compound; system; method; remark; result
MoOBr adsorbed on Mo(321); -; rev-vdW-DF2; some starts fell apart, so it may be short-lived; "zero-point energy change on adsorption 0.04 eV; net Bader charge on the adsorbate -1.16 e; work function change on adsorption (one adsorbate per 1.11 nm²) 0.00 eV; highest harmonic wavenumber of the adsorbate 505 cm-1"
Ru(Me-amd)2(CO)2 adsorbed on Ru(10-15); Me-amd: N,N'-dimethylacetamidinate; rev-vdW-DF2; some starts fell apart, so it may be short-lived; "zero-point energy change on adsorption 0.01 eV; net Bader charge on the adsorbate -1.19 e; work function change on adsorption (one adsorbate per 1.69 nm²) -0.75 eV; highest harmonic wavenumber of the adsorbate 3060 cm-1"
Cu(iPr-amd) adsorbed on Cu(111); iPr-amd: N,N'-diisopropylacetamidinate; rev-vdW-DF2; -; "zero-point energy change on adsorption 0.03 eV; net Bader charge on the adsorbate -0.15 e; work function change on adsorption (one adsorbate per 1.41 nm²) -0.93 eV; highest harmonic wavenumber of the adsorbate 3078 cm-1"
adsorbed MoOI₄ on the Mo–Si-terminated t-MoSi₂(110) surface (t = tetragonal); -; rev-vdW-DF2; -; "zero-point energy change on adsorption 0.03 eV; net Bader charge on the adsorbate -1.75 e; work function change on adsorption (one adsorbate per 1.25 nm²) 0.76 eV; highest harmonic wavenumber of the adsorbate 526 cm-1"
adsorbed SiF₃CH₃ on W(110); -; rev-vdW-DF2; -; "zero-point energy change on adsorption 0 eV; net Bader charge on the adsorbate -0.09 e; work function change on adsorption (one adsorbate per 1.14 nm²) -0.35 eV; highest harmonic wavenumber of the adsorbate 3036 cm-1"
SiF₃I/CoSi₂(111) (Si-terminated); -; rev-vdW-DF2; -; "zero-point energy change on adsorption 0.02 eV; net Bader charge on the adsorbate -0.03 e; work function change on adsorption (one adsorbate per 1.12 nm²) -0.01 eV; highest harmonic wavenumber of the adsorbate 944 cm-1"
NO/t-WSi₂(112) (Si-terminated); -; rev-vdW-DF2; the surface itself rearranges; "zero-point energy change on adsorption 0.06 eV; net Bader charge on the adsorbate -2.24 e; work function change on adsorption (one adsorbate per 1.24 nm²) 0.15 eV; highest harmonic wavenumber of the adsorbate 757 cm-1"
C₂H₄/CoAl(110) with mixed Al/Co termination; -; rev-vdW-DF2; -; "zero-point energy change on adsorption 0.02 eV; net Bader charge on the adsorbate -0.59 e; work function change on adsorption (one adsorbate per 0.91 nm²) -0.49 eV; highest harmonic wavenumber of the adsorbate 3052 cm-1"
cyclo[CH(SiH₃)CHCHCHCH] on Si-terminated C54 TiSi₂(111); -; rev-vdW-DF2; some starts fell apart, so it may be short-lived; "zero-point energy change on adsorption -0.01 eV; net Bader charge on the adsorbate -0.13 e; work function change on adsorption (one adsorbate per 1.36 nm²) -0.35 eV; highest harmonic wavenumber of the adsorbate 3132 cm-1"
SiF₂/CoSi(100) with mixed Co/Si termination; -; rev-vdW-DF2; -; "zero-point energy change on adsorption 0.06 eV; net Bader charge on the adsorbate 0.17 e; work function change on adsorption (one adsorbate per 1.17 nm²) 0.26 eV; highest harmonic wavenumber of the adsorbate 858 cm-1"
F adatom on Rh(111); -; rev-vdW-DF2; -; "zero-point energy change on adsorption 0.03 eV; net Bader charge on the adsorbate -0.61 e; work function change on adsorption (one adsorbate per 1.01 nm²) 0.17 eV; highest harmonic wavenumber of the adsorbate 325 cm-1"
Ir(EtCp)(CO)2 adsorbed on Ir(111); -; rev-vdW-DF2; -; "zero-point energy change on adsorption -0.07 eV; net Bader charge on the adsorbate -0.17 e; work function change on adsorption (one adsorbate per 1.61 nm²) -0.55 eV; highest harmonic wavenumber of the adsorbate 3028 cm-1"